formula; case; theory; remark; ¹⁷O quadrupole coupling constant (C_Q) [MHz]; ηQ
amorphous InGaZnO4; "O atom (bonded to 1 In and 3 Ga; to 1 In and 2 Ga without the defect; 2.83 Å from the defect) at interstitial H (charge -1; as a hydroxyl; nearest metals Ga at 2.5 Å, In at 2.7 Å, In at 2.9 Å, In at 2.9 Å and Zn at 3.0 Å)"; r2SCAN meta-GGA; "such values missed their lab check; a learned potential made the glass; it may ionize in a larger cell; metals trap two of the electrons, and in HSE06 such forms are almost never as stable as charge +1; includes a lasting rearrangement of the glass"; -3.07; 0.21